Computed values

orthorhombic La2Cu2Al in Immm | r2SCAN meta-GGA | interband contribution to ε2 at 3 eV: 7.2 | interband contribution to ε2 at 5 eV: 7.2
BaMg4In in Cmcm | r2SCAN meta-GGA | interband contribution to ε2 at 3 eV: 9.0 | interband contribution to ε2 at 5 eV: 2.4
Sr2Pd3AuAs4 in P-4m2 | r2SCAN meta-GGA | interband contribution to ε2 at 3 eV: 5.6 | interband contribution to ε2 at 5 eV: 7.0
orthorhombic Hf2Zn3In in Fmmm | r2SCAN meta-GGA | interband contribution to ε2 at 0.5 eV: 38 | interband contribution to ε2 at 0.75 eV: 27 | interband contribution to ε2 at 1 eV: 23 | interband contribution to ε2 at 1.25 eV: 24 | interband contribution to ε2 at 1.5 eV: 22 | interband contribution to ε2 at 2 eV: 17
Sc5GeTe5 in C2/m | r2SCAN+rVV10 | interband contribution to ε2 at 0.5 eV: 3.4 | interband contribution to ε2 at 0.75 eV: 3.6 | interband contribution to ε2 at 1 eV: 4.2 | interband contribution to ε2 at 1.25 eV: 6.0 | interband contribution to ε2 at 1.5 eV: 9.3 | interband contribution to ε2 at 2 eV: 10
tetragonal Sc3IrGa2 in P4/mmm | r2SCAN meta-GGA | interband contribution to ε2 at 3 eV: 12 | interband contribution to ε2 at 5 eV: 11
cubic NbFeRu2 in Fm-3m | r2SCAN meta-GGA | interband contribution to ε2 at 0.5 eV: 40 | interband contribution to ε2 at 0.75 eV: 39 | interband contribution to ε2 at 1 eV: 31 | interband contribution to ε2 at 1.25 eV: 35 | interband contribution to ε2 at 1.5 eV: 45 | interband contribution to ε2 at 2 eV: 23
tetragonal MnRh2Pt in P4/mmm | r2SCAN meta-GGA | interband contribution to ε2 at 0.5 eV: 186 | interband contribution to ε2 at 0.75 eV: 102 | interband contribution to ε2 at 1 eV: 69 | interband contribution to ε2 at 1.25 eV: 48 | interband contribution to ε2 at 1.5 eV: 37 | interband contribution to ε2 at 2 eV: 26
monoclinic Mn5C2 in C2/c | r2SCAN meta-GGA | interband contribution to ε2 at 3 eV: 15 | interband contribution to ε2 at 5 eV: 9.3
rhombohedral Al3Te4 in R-3m | r2SCAN+rVV10 | interband contribution to ε2 at 0.5 eV: 0.00 | interband contribution to ε2 at 0.75 eV: 0.15 | interband contribution to ε2 at 1 eV: 18 | interband contribution to ε2 at 1.25 eV: 9.6 | interband contribution to ε2 at 1.5 eV: 3.6 | interband contribution to ε2 at 2 eV: 3.6
hexagonal AuSc4N3 in P6_3/mmc | r2SCAN meta-GGA | interband contribution to ε2 at 3 eV: 5.0 | interband contribution to ε2 at 5 eV: 6.2
orthorhombic Zr3Ir2CuZnGa2 in Amm2 | r2SCAN meta-GGA | interband contribution to ε2 at 0.5 eV: 39 | interband contribution to ε2 at 0.75 eV: 33 | interband contribution to ε2 at 1 eV: 30 | interband contribution to ε2 at 1.25 eV: 39 | interband contribution to ε2 at 1.5 eV: 36 | interband contribution to ε2 at 2 eV: 23